We ran DFT-r2SCAN on CoB (space group Pnma) and found that its reflectance at 58.4 nm by TDDFT is 36.5 %, its reflectance at 30.4 nm by TDDFT is 1.58 %, its depth of absorption at 58.4 nm by TDDFT is 5.2 nm and its depth of absorption at 30.4 nm by TDDFT is 20.5 nm.

When Li₂SnCl₆ (space group P-31m) is calculated with DFT (LDA), the reflectance at 58.4 nm by TDDFT is 9.4 %, the reflectance at 30.4 nm by TDDFT is 0.26 %, the depth of absorption at 58.4 nm by TDDFT is 11.7 nm, the depth of absorption at 30.4 nm by TDDFT is 152.0 nm and the depth of absorption at 30.4 nm over that at 58.4 nm is 13.0.

We ran DFT-r2SCAN on β-silicon nitride and found that its reflectance at 58.4 nm by TDDFT is 30.2 %, its reflectance at 30.4 nm by TDDFT is 0.93 %, its depth of absorption at 58.4 nm by TDDFT is 6.2 nm and its depth of absorption at 30.4 nm by TDDFT is 30.3 nm.

When AlSbO₄ (aluminum antimonate) (space group Cmmm) is calculated with DFT-r2SCAN, the reflectance at 58.4 nm by TDDFT is 21.9 %, the reflectance at 30.4 nm by TDDFT is 1.05 %, the depth of absorption at 58.4 nm by TDDFT is 6.1 nm and the depth of absorption at 30.4 nm by TDDFT is 15.9 nm.

We ran DFT-r2SCAN on TcIr₃PtBe₃ (space group P4mm) and found that its reflectance at 58.4 nm by TDDFT is 31.6 %, its reflectance at 30.4 nm by TDDFT is 1.29 %, its depth of absorption at 58.4 nm by TDDFT is 4.9 nm and its depth of absorption at 30.4 nm by TDDFT is 16.8 nm.

We ran DFT (LDA) on LiICl₆ (space group R-3) and found that its reflectance at 58.4 nm by TDDFT is 8.4 %, its reflectance at 30.4 nm by TDDFT is 0.27 %, its depth of absorption at 58.4 nm by TDDFT is 11.9 nm, its depth of absorption at 30.4 nm by TDDFT is 296.5 nm and its depth of absorption at 30.4 nm over that at 58.4 nm is 24.9.

We ran DFT (LDA) on MgMnB₄ (space group Cmmm) and found that its reflectance at 58.4 nm by TDDFT is 26.3 %, its reflectance at 30.4 nm by TDDFT is 0.61 %, its depth of absorption at 58.4 nm by TDDFT is 10.0 nm and its depth of absorption at 30.4 nm by TDDFT is 46.2 nm.

We ran DFT-r2SCAN on OsIr₃PtBe₃ (space group P4mm) and found that its reflectance at 58.4 nm by TDDFT is 31.6 %, its reflectance at 30.4 nm by TDDFT is 2.02 %, its depth of absorption at 58.4 nm by TDDFT is 4.6 nm and its depth of absorption at 30.4 nm by TDDFT is 16.2 nm.

We ran DFT-r2SCAN on Li₂Mo₃Ir₁₅ (space group C2/m) and found that its reflectance at 58.4 nm by TDDFT is 31.0 %, its reflectance at 30.4 nm by TDDFT is 2.28 %, its depth of absorption at 58.4 nm by TDDFT is 3.9 nm and its depth of absorption at 30.4 nm by TDDFT is 10.6 nm.